- an O vacancy with added N near the interface of amorphous HfO2 on amorphous SiO2 (model 2), 0.3 Å into the amorphous HfO2 from interface 1: r2SCAN (remark: one site in one model; a lower structure may be missing; the passivant doesn't stay bonded at the defect; includes a wider rearrangement of the stack; its depth differs with its charge; not checked against measurements) binding energy with respect to atomic N (positive = exothermic binding) at E_F = E_V of amorphous HfO2 3.32 eV
- oxygen-vacancy–nitrogen complex near the interface of an amorphous HfO2 film on amorphous In2O3, 2.0 Å from interface 1 on the amorphous HfO2 side: HSE06 (remark: one site in one model; a lower state of another sort isn't counted; a lower structure may be missing; the passivant doesn't stay bonded at the defect; includes a wider rearrangement of the stack; not checked against measurements) binding energy with respect to atomic N (positive = exothermic binding) at E_F = E_V of amorphous In2O3 7.93 eV, energy released on binding a free N atom, with the Fermi level at mid-gap of amorphous In2O3 4.87 eV
- oxygen-vacancy–nitrogen complex near the interface of an amorphous SiO2 film on amorphous InGaZnO4, 2.2 Å from interface 2 on the amorphous InGaZnO4 side: HSE06 (remark: one site in one model; the defect moves or rebonds away from this site; an unsure charge correction; a lower structure may be missing; not checked against measurements) E_bind of N (isolated-atom reference, positive = stable against loss of the atom), E_F at the amorphous InGaZnO4 CBM 4.49 eV